DFT results

With transition-state theory on rev-vdW-DF2//r2SCAN+rVV10, we obtain for the reaction O-H* + MoF6 → O-MoF5* + HF at a full inhibitor layer of butylphosphonic acid (bound by BuPO3H2 + OH* → PC4H10O3* + H2O; 3.4 per nm²), less one molecule per cell, on non-crystalline SiO$_2$ with 4.1 surface OH groups per square nanometer (A = 1.45 nm², P = 10 Pa) (remark: not checked against measurements; an unconfirmed saddle; one patch of a glass that a learned potential made; the separated products may be too high; the slab has a lower form; with estimated vibrations) a log10(r$_{net}$ / s⁻¹) per site at 250 °C, competing reactions neglected of -7.4, a log10(r$_{net}$ / s⁻¹) per site at 400 °C, competing reactions neglected of -6.0 and a log10(r$_{net}$ / s⁻¹) per site at 550 °C, competing reactions neglected of -5.0.